First-principles data

At the HSE06 ΔSCF on r2SCAN+rVV10 geometries level, a Mn atom (in CHMnO2; bonded to O, and to 3 O of the surface) of the adsorbed product of the step O-Mn(EtCp)* + HCOOH → O-Mn(O2CH)* + EtCpH (earlier: Mn(EtCp)2 binds at O-H and loses EtCp as EtCpH) on α-cristobalite SiO₂(101) slab with single (Q3) silanols at a coverage of 4.9 nm⁻² (surface concentration Γ = 0.61 nm⁻²) (remark: its lab check passed, but had no case like this; its calibration, in a metal, may not carry over; the product may have lower forms; less sure, as electrons probably drifted into a level that the hole pulls down; about the mean of a spin-split line; less sure for a transition metal in a compound) shows a BE(Mn 2p3/2) relative to E_vac of the surface prior to adsorption (single-line experimental calibration) of 647.82 eV.